{"compound": "aluminum at the coincidence-lattice interface between the (111) face of Rh and the (0001) face of Ti", "system": "solute on the most open Rh site, 1.00 nm² per solute atom, 16:13 surface-cell match, 13.9° rotation, Ti strain 1.6% and 1.6%", "method": "r²SCAN", "remark": "not checked against measurements; an idealized interface, with no sites tried inside the Ti", "segregation energy ΔE_seg from a bulk Rh substitutional site (negative if bound) [eV]": 0.93}